Computed values

crystal	symmetry	system	theory	remark	result
PtNiGe	Pmmn	(100) surface, 4.2 Å film	vdW-DF-C09	doubtful	density of states within about 0.2 eV of the Fermi level 0.611 states/eV per atom
hcp silver(0001) surface	P6₃/mmc, no. 194	9.6 Å thin film	SCC-DFTB (tight binding)	-	density of states within about 0.2 eV of the Fermi level 0.363 states/eV per atom
Al3Ag	Pm-3m	-	r2SCAN	-	density of states within about 0.2 eV of the Fermi level 0.321 states/eV per atom; mean Fermi velocity 13.61 10⁵ m/s
FeSb2	Pnnm	(010) surface, 12.9 Å film	PBEsol	doubtful	density of states within about 0.2 eV of the Fermi level 0.701 states/eV per atom
MoReS₄	Pm, no. 6	two-dimensional crystal, 1L	LDA	-	density of states within about 0.2 eV of the Fermi level 0.507 states/eV per atom
rutile chromium dioxide(100) surface	-	8.8 Å thin film	LDA	-	density of states within about 0.2 eV of the Fermi level 0.380 states/eV per atom; spin polarisation near the Fermi level 99.96 %; largest spin moment on one atom 2.349 μB
FeTi₂S₄(001) surface	C2/m, no. 12	10.1 Å thin film	vdW-DF-C09	-	density of states within about 0.2 eV of the Fermi level 0.522 states/eV per atom
ordered Sn₀.₅Ge₀.₅(0001) surface	P6̄m2, no. 187	7.2 Å thick hydrogen-passivated film	PBE	-	density of states within about 0.2 eV of the Fermi level 0.025 states/eV per atom; surface energy relative to the bulk and H2 molecules 0.395 J/m²
RuIr	P-6m2	(11-20) surface, 9.6 Å film	rVV10	-	density of states within about 0.2 eV of the Fermi level 1.415 states/eV per atom
ordered RhSi₀.₅Ge₀.₅(010) surface	Pmc2₁, no. 26	12.9 Å thin film	r2SCAN	-	density of states within about 0.2 eV of the Fermi level 0.306 states/eV per atom
SrCaPBr	-	(110)-oriented slab, around 9 Å in thickness, indices relative to the ordered structure's axes, outermost Ca exchanged for Cd	PBE	-	density of states within about 0.2 eV of the Fermi level 0.332 states/eV per atom
titanium aluminide(112̄0) surface	P6̄m2, no. 187	5.7 Å thin film	r2SCAN	-	density of states within about 0.2 eV of the Fermi level 0.509 states/eV per atom